We ran HSE03 on Ca3PdIn3Sn2 [P-62m] and found that its calculated bandgap energy is 0.00 eV.

We ran HSE12s on Cu2InSn [Pmmn] and found that its calculated bandgap energy is 0.00 eV.

When a (010) surface slab of Tl4InI5 (roughly 10 Å in thickness, outermost In sites occupied by Au) is calculated with PBEsol, the calculated bandgap energy is 1.20 eV.

We ran LDA on the (110) surface of Ca3Zn2Si4 [C2/m] (7.7 Å film) and found that its calculated bandgap energy is 0.00 eV.